Calculated properties

- Br1 Se4 Sn4 (110) surface (space group I4/m, tetragonal): RPBE work function 5.05 eV
- Se1 Sn3 (101) surface (space group Pmm2, orthorhombic): RPBE surface energy 0.16 J/m2